Calculated properties

crystal	symmetry	system	method	remark	result
α-cristobalite SiO2(101) with 4.9 single silanols per nm²	-	band of the O-H stretch of hydrogen-bonded OH bonded to Si (the higher in wavenumber of 2 such; one mode per cell) at the reacting site after the step O-H* + SiMe3(NEt2) → O-SiMe2(NEt2)* + CH4, 1.6 nm² cell	r2SCAN+rVV10	the product may have lower forms	mean length of the bonds involved in the stretch 0.975 Å; bond-parallel Cartesian force constant k∥ between the two bonded atoms 44.2 eV/Å²; hydrogen-to-oxygen distance in the hydrogen bond 2.07 Å
wurtzite AlN	P63mc	Ga on Al's site next to a vacancy of Al, charge -2, spin 1/2, about Cs symmetry, nucleus: Al with 4 N at 1.80 to 1.93 Å, 3.8 Å from the atom with the most spin, mean of 2 alike	HSE06	the isotropic part lacks core polarization	isotropic component of the aluminum-27 hyperfine interaction -1.51 MHz; ²⁷Al anisotropic hyperfine constant b (A∥ = a + 2b) 0.32 MHz
monoclinic Ga2O3	-	N substituting for O complexed with a Ga self-interstitial, charge +1, spin 1/2, on the O site with 3 Ga at a mean 1.87 Å, about Cs symmetry, nucleus: O with 3 Ga at 1.84 to 1.98 Å, 3.08 Å from the atom with the most spin, mean of 2 alike	r2SCAN on HSE06 geometries	this charge is never the stable one; in a test radical the isotropic part was over 25% off the all-electron value	isotropic part of the ¹⁷O hyperfine tensor -78.8 MHz; ¹⁷O anisotropic HFCC A_aniso (A∥ = A_iso + 2A_aniso) -11.6 MHz
non-crystalline In–Ga–Zn oxide with [In]:[Ga]:[Zn] = 1:4:1	-	Ga atom (bonded to 4 O at 1.82 to 1.86 Å) (the highest in coupling of 3 such), quenched structure 5, no defects	r²SCAN	such values missed their lab check; a learned potential made the glass	quadrupole interaction constant C_Q of the ⁷¹Ga nucleus 14.6 MHz; EFG tensor asymmetry 0.70
non-crystalline In–Ga–Zn oxide with [In]:[Ga]:[Zn] = 4:1:1	-	O atom (bonded to 3 In and 1 Zn; 3.33 Å from the defect) at an O vacancy holding two H (charge +2; as one H on metal and a hydroxyl; the missing O was bonded to 3 In; nearest metals In at 2.1 Å, In at 2.1 Å, In at 2.2 Å, In at 3.0 Å and In at 3.5 Å)	r²SCAN	not checked against measurements; a learned potential made the glass; the structure isn't a minimum in HSE06; without the cell's charged background, about 0.2 eV higher per unit of positive charge; with the core hole its sign may differ	ΔEB(O 1s, initial state) with respect to the pristine-film O average 0.37 eV; O 1s binding energy shift in the initial-state approximation, relative to the same atom without the defect 0.08 eV
Cd-substituted GaAlAs2 (P-4m2, 6.25% of Ga atoms replaced, dopant density 6.8×10²⁰ cm⁻³)	-	ordered alloy supercell, periodic charge-neutral doping, pristine r2SCAN lattice constants, SOC not included	TASK on r2SCAN geometries	not checked against measurements	E_VBM − EF 0.182 eV; CBM position above EF 2.125 eV
isolated Mn adatom at the B-type step (triangular microfacet) on Ir(111)	-	-	RPBE	-	step-foot site energy referenced to the terrace -0.601 eV
wurtzite GaN	P63mc	Sc on Ga's site next to a vacancy of Ga, charge -2, spin 1/2, about C1 symmetry, nucleus: Ga with 4 N at 1.92 to 1.95 Å, 1.93 Å from the atom with the most spin	HSE06	-	CQ(⁶⁹Ga) -14.1 MHz; asymmetry parameter of the electric-field-gradient (EFG) tensor 0.58; net spin within the atom's Voronoi cell -0.003 electrons; PAW-sphere s spin population of the atom -0.005 electrons; spin-up minus spin-down p occupation in the atom's PAW sphere -0.011 electrons; d-projected spin magnetization within the atom's PAW sphere 0.011 electrons
gaseous GaMe3(py)⁻	-	doublet, anion of: trimethyl(pyridine)gallium	ωB97X-D3(BJ)	-	zero-point vibrational energy 5.266 eV
clean Rh(111) surface	-	band of the Mo-Cl stretch of Cl bonded to Mo (one mode per cell) at the reacting site after the step MoO2Cl2 → MoO2Cl* + Cl*, supercell cross-section 1.0 nm²	r2SCAN+rVV10	not checked against measurements; the product may have lower forms	infrared intensity per cell for polarization perpendicular to the surface 41 km/mol
CTi	Fm-3m	I hopping between interstitial positions, ground state I on a C site with the C atom pushed out, 1 bar each of HI and H2, dilute limit, no compound formation	RPBE + harmonic transition-state theory on rescaled r2SCAN geometries and vibrations	not checked against measurements; the small cell strains the interstitial, raising its energy; the small cell strains the saddle, raising its energy; a lower path may have been missed	log₁₀ of the permeability Φ (atoms m⁻¹ s⁻¹) at 100 °C -177.5; log₁₀ of the permeability Φ (atoms m⁻¹ s⁻¹) at 400 °C -90.4; log₁₀ of the permeability Φ (atoms m⁻¹ s⁻¹) at 800 °C -50.0
SiO2 on strained Si0.5Ge0.5(001), lattice-matched in-plane to Si	-	Si dangling bond (backed by two Si and one Ge, a model of the Pb1 centre) near the interface, 1.0 Å into the Si0.5Ge0.5 from interface 1, total charge 0, reaction: Si• + HCl → Si-Cl + H	r2SCAN+rVV10	one path at one site in one model; not checked against measurements	energy of the final state relative to the initial state 1.31 eV
bare NiSi(010), in the setting Pnma, whose b is the shortest axis	-	Cl atom (in Cl3Ta; bonded to Ta) of reacted TaCl5 (split into Cl3Ta (on Ni and Si) and 2 × Cl (on Si)), coverage 0.89 per nm²	RPBE ΔSCF on r2SCAN+rVV10 geometries	not checked against measurements; the thin slab distorts; the surface is metastable, as it has a lower form; other products may be lower	ΔEB(Cl 2p3/2) + Φ(adsorbate-free surface), relative to the average over 5 Cl bonded to Ta in gaseous TaCl5 -2.53 eV
Ge	-	substitutional I impurity	HSE06	an unsure finite-size correction; spin-orbit coupling matters here, and is left out; a charge may not be stable; this method missed its lab check	transition level ε(0/-1) measured from the VBM 0.74 eV; transition level ε(0/-1) measured down from the CBM 0.02 eV
cubic In2O3	-	Te substituting for O, charge +1, spin 1/2, about C1 symmetry, nucleus: O with 3 In at 2.18 to 2.22 Å and 1 Te at 2.25 Å, 2.25 Å from the atom with the most spin	PBEsol on HSE06 geometries	this charge is never the stable one	isotropic part of the ¹⁷O hyperfine tensor -115 MHz; ¹⁷O anisotropic HFCC A_aniso (A∥ = A_iso + 2A_aniso) -30.7 MHz; CQ(¹⁷O) -4.42 MHz; net spin within the atom's Voronoi cell 0.204 electrons
non-crystalline In–Ga–Zn oxide with [In]:[Ga]:[Zn] = 1:1:4	-	hydroxyl's O at interstitial H (charge -1; with two electrons trapped on metals)	LAK ΔSCF on r2SCAN geometries	a learned potential made the glass; without the cell's charged background, about 0.2 eV higher per unit of positive charge; most sites may ionize in a larger cell; some sites aren't minima in HSE06; some sites include a lasting rearrangement of the glass; most sites are probably less stable than at charge +1	mean shift in O 1s core-electron binding energy (ΔCEBE) across the 7 sites whose first coordination shell is 3 Zn, measured from the O average in the defect-free film 1.23 eV